Simulation summary

Within r²SCAN, Mo interstitial in hydrogenated amorphous silicon carbonitride (a-SiCN:H, 21 at.% H) (Fermi level in the centre of the gap) (remark: not checked against measurements; the glass is a bond-switching model; no lower charge was tried; the guest binds to a flaw of the glass in some cells) is found to have a charge state with the lowest formation energy of 0.00 e.

Within DD-PBE0 on HSE06 geometries, a Ta-on-Al substitution in wurtzite AlN in P6₃mc (charge -1, spin 3/2, about Cs symmetry, nucleus: N with 4 Al at 1.85 to 1.91 Å, 3.53 Å from the atom with the most spin) (remark: sensitive to the k-mesh) is found to have a ¹⁴N isotropic hyperfine coupling constant of 12.2 MHz, a ¹⁴N dipolar HFCC A_dip (A∥ = A_iso + 2A_dip) of 0.90 MHz, a ¹⁴N NQCC of -0.28 MHz and a spin-up minus spin-down electron count in the atom's Voronoi cell of 0.076 electrons.

A pair made of an Al-on-Si substitution and a Si-on-C antisite in 4H-SiC (most stable geometry for each charge state) was studied in r²SCAN (remark: not checked against measurements), where its lowest eigenvalue of the elastic dipole tensor in charge state 0 (positive for lattice expansion) equals 13.6 eV, its P2 (q = 0), elastic dipole tensor eigenvalue with P1 ≤ P2 ≤ P3 (positive for expansion) equals 29.9 eV and its largest principal value of the elastic dipole tensor in charge state 0 (positive for lattice expansion) equals 29.9 eV.

Within r²SCAN, V_Si near the Si₂N₂O/Si(001) interface (Δz = 5.0 Å into Si from interface 2, site with coordination 4 (all Si)) (remark: one site in one model; one charge is only metastable; a nearby site is lower; a lower state of another sort isn't counted; its rebonding leaves an atom further out short of a bond; not converged with the cell's size; the same calculation in HSE06 missed its lab check) is found to have an energy of the +2/+1 charge transition level above the valence-band maximum of silicon of -0.25 eV and an energy of the +1/0 charge transition level above the valence-band maximum of silicon of -0.21 eV.

The reaction O-H* + InMe3 → O-InMe2* + CH4 (first ligand exchange) on Si(111), with one OH on each top Si atom (in-plane supercell area of 1.15 nm²) was studied in HSE06-D3(BJ)//r2SCAN+rVV10 with a ωB97M-V cluster correction (remark: r2SCAN+rVV10 missed its lab check on barriers), where its forward barrier from the adsorbed state equals 0.78 eV, its TS energy relative to isolated reactants equals -0.07 eV, its backward activation energy from the adsorbed product complex equals 1.69 eV and its overall barrier height including desorption, max(Ej − Ei) over all states i and later states j equals 0.78 eV.

Within r2SCAN ΔSCF on r2SCAN+rVV10 geometries, a surface N atom (bonded to 5 Ti, and to Si of the adsorbate; 0.1 Å above the adsorbate-free surface's top heavy atom) beside intact adsorbed SiCl2 on clean TiN(100) surface (areal coverage of 0.86 per square nanometer) (remark: its lab check passed, but had no case like this) is found to have a N 1s binding energy (referenced to the Fermi level, calibrated to one measured line) of 397.40 eV, a nitrogen 1s core-electron binding energy shift (ΔCEBE) from the same level in the substrate of 0.18 eV, a ΔBE_initial(N 1s) vs. substrate peak of 0.01 eV and a N 1s XPS shift due to final-state effects, measured from the substrate's own peak of 0.17 eV.

Within r2SCAN+rVV10, a free-standing (100) film of 6 cation layers cut from non-polar orthorhombic (Pbcn) Hf0.5Zr0.5O2 (indexed on a 4.9 × 5.7 × 5.2 Å cell, Hf and Zr in alternate planes, with 1 HF taken up on each face per 30 Å² cell) (remark: not checked against measurements) is found to have a bond length averaged over cation layer 1 as counted from each of the two surfaces of 2.052 Å, a bond length averaged over cation layer 2 as counted from each of the two surfaces of 2.092 Å and a bond length averaged over cation layer 3 as counted from each of the two surfaces of 2.090 Å.

thermal ALD of Rh on Rh(100) from alternating pulses of (η5-C5H5)Rh(CO)2 and H₂O (doses: 10 Pa for 2 s then 100 Pa for 10 s, with 5 s purges) was studied in a mean-field microkinetic model on r2SCAN+rVV10//rev-vdW-DF2 (worse than guessing on published processes) (remark: this model missed its lab check; the precursor already loosens a ligand as it lands; the model has no sink for the precursor's carbon, so any that stays limits growth; saturation is unsure, as dense layers rebuild the surface; the window has gaps), where its T_min of the ALD window (scan range 50–400 °C) equals 50 °C.

Within rev-vdW-DF2, an ordered monolayer of C6H6O (R-OH → RO* + H*, R = phenyl, H* on a surface anion) on clean rutile SnO₂ (110) surface (remark: this kind of calculation missed its lab check; sensitive to the slab's thickness) is found to have a surface density that minimises the energy per adsorbed molecule (2.33, 3.11 and 4.66 compared) of 2.33 molecules/nm².

An O atom (bonded to 3 In and 1 Zn at 2.03 to 2.40 Å) in amorphous In-Ga-Zn oxide (In:Ga:Zn = 2:1:2) (defect-free, quenched sample 7) was studied in r²SCAN (remark: such values missed their lab check; a learned potential made the glass), where its ¹⁷O quadrupolar coupling constant C_Q equals 4.80 MHz and its quadrupole asymmetry parameter η equals 0.58.

Within PBEsol on HSE06 geometries, a pair made of a F-on-N substitution and a F-on-N substitution in wurtzite GaN in P6₃mc (charge +1, spin 1/2, about C1 symmetry, nucleus: Ga with 4 N at 1.94 to 1.95 Å, 3.2 Å from the atom with the most spin) (remark: this charge is never the stable one; the isotropic part lacks core polarization) is found to have a Fermi contact term for ⁶⁹Ga of 72.5 MHz and a dipolar hyperfine coupling T(⁶⁹Ga) (A∥ = A_iso + 2T) of 4.46 MHz.

the elementary step Ru(C₂H₄)F₄* → RuF₄* + C₂H₄* on RuAl(110) with mixed Al/Ru termination was studied in harmonic transition-state theory on optB88-vdW//rev-vdW-DF2 (remark: the same calculation in rev-vdW-DF2 missed its lab check on barriers; only an estimate, as no saddle converged), where its 200 °C forward rate constant, log10(k/s⁻¹) equals 7.3, its 300 °C forward rate constant, log10(k/s⁻¹) equals 8.4, its 400 °C forward rate constant, log10(k/s⁻¹) equals 9.2 and its log₁₀(k_−1/s⁻¹), reverse step, per site with θ = 1 for each reacting adsorbate, T = 300 °C equals 5.1.